B2 ruthenium monoaluminide (Pm-3m), Au(Al), 1 in 16 by optB88-vdW -> substitution energy 2.69 eV
GaZnSc2 (P4/mmm), Si(Ga), 1 in 8 by PET-OMat-S (machine-learned potential) -> substitution energy -0.06 eV
VCo2Si3 (R3m), Ni substituting for Co (next to 7 Si and 1 V), 1 in 8 by HSE06 -> substitution energy -0.66 eV
A15 wolfram, Cd(W) (14-fold site), 1 in 32 by r²SCAN+SOC (remark: doubtful: it includes the strain energy of another functional's geometry) -> substitution energy 2.77 eV
fergusonite LuNbO4 (C2/c), Sr substituting for Lu, 1 in 4 by MACE-MPA-0+D3(BJ) (machine-learned potential) -> substitution energy 3.77 eV
TiV3O8 (P1), Fe substituting for V (site 1 of 3), 1 in 9 by HSE06 -> substitution energy 3.23 eV
InBi3S6 (Cmc21), Se(S) (site 1 of 4), 1 in 24 by HSE06 (remark: doubtful: it includes the strain energy of another functional's geometry) -> substitution energy 0.05 eV
α-elemental tin, Ru(Sn), 1 in 32 by r2SCAN -> substitution energy 1.91 eV
Al2In2NP3 (Pmm2), C(P) (site 1 of 2), 1 in 12 by r²SCAN+D3(BJ) -> substitution energy 2.52 eV
Mg3Y3Ir2Al (P31m), Co substituting for Ir, 1 in 6 by r²SCAN+rVV10 (remark: doubtful: it includes the strain energy of another functional's geometry) -> substitution energy 2.22 eV
In4NiPd (Fmmm), Pb(In), 1 in 16 by HSE06 -> substitution energy 0.48 eV
wurtz-stannite CdAg2GeS4, Mo(Ag), 1 in 8 by LDA (remark: doubtful: it includes the strain energy of another functional's geometry) -> substitution energy 1.77 eV
Pt2Zn3Ge2 (P63/mmc), In substituting for Zn (9-fold site), 1 in 18 by optB86b-vdW (remark: doubtful: it includes the strain energy of another functional's geometry) -> substitution energy 0.77 eV
In5Cu (I4/mcm), Fe(Cu), 1 in 4 by r2SCAN (remark: doubtful) -> substitution energy 0.33 eV
Al7InN8 (Pm), C(N) (site 2 of 8), 1 in 16 by LDA (remark: doubtful: it includes the strain energy of another functional's geometry) -> substitution energy 5.27 eV
MoTiSi (Pnma), Pt(Mo), 1 in 8 by TM (remark: doubtful: it includes the strain energy of another functional's geometry) -> substitution energy -0.08 eV
Zn3HgTe4 (Pmn21), Ga(Hg), 1 in 4 by vdW-DF3-opt2 (remark: doubtful: it includes the strain energy of another functional's geometry) -> substitution energy 0.18 eV
SrLa2SnO6 (R-3), Ba substituting for Sr, 1 in 4 by r²SCAN+SOC -> substitution energy 0.98 eV
GaInPSb (P3m1), Se(Sb), 1 in 9 by AM05 (remark: doubtful: it includes the strain energy of another functional's geometry) -> substitution energy -0.35 eV
Pt3RhZr2Si4 (P-4m2), W(Zr), 1 in 8 by PBEsol -> substitution energy 3.99 eV
NiPdHf2Si4 (Pm), Sb(Si) (site 4 of 4), 1 in 16 by HSE06 -> substitution energy 0.35 eV
dinickel orthosilicate spinel, Hf(Ni), 1 in 8 by vdW-DF (remark: doubtful: it includes the strain energy of another functional's geometry) -> substitution energy -5.11 eV
RuTa3Se8 (Cm), I(Se) (site 2 of 4), 1 in 16 by OFR2 (remark: doubtful: it includes the strain energy of another functional's geometry) -> substitution energy 0.17 eV
AlB2-type vanadium diboride (P6/mmm), Mo(V), 1 in 8 by LDA -> substitution energy 1.46 eV
Pb2ZrTiO6 (lead zirconate titanate 50/50) (Cm), Sb(Zr), 1 in 4 by GAM (remark: doubtful: it includes the strain energy of another functional's geometry) -> substitution energy 6.21 eV
CaZn2Al2 (Cmme), Ge substituting for Al (5-fold site), 1 in 12 by PET-MAD-S 1.6 (machine-learned potential) -> substitution energy -0.45 eV
Al4ZrHf (F-43m), Sc(Zr), 1 in 4 by LAK (remark: doubtful: it includes the strain energy of another functional's geometry) -> substitution energy 0.29 eV
inverse Heusler Mn2CoGe (F-43m), Zn substituting for Ge, 1 in 8 by PBEsol (remark: doubtful) -> substitution energy 0.54 eV
Ga3In3As2Sb4 (Pmm2), Si(Ga) (site 1 of 3), 1 in 6 by TPSS (remark: doubtful: it includes the strain energy of another functional's geometry) -> substitution energy 1.10 eV
Bi2Sr2O7 (Imma), Y(Sr) (site 1 of 2), 1 in 8 by PET-OMat-S (machine-learned potential) -> substitution energy -2.76 eV
NiAl2 (I4/mmm), In substituting for Al (10-fold site), 1 in 20 by r²SCAN+SOC -> substitution energy 0.67 eV
Sn8GeSi7 (P-4), Ga(Sn) (site 2 of 4), 1 in 16 by r2SCAN -> substitution energy -0.01 eV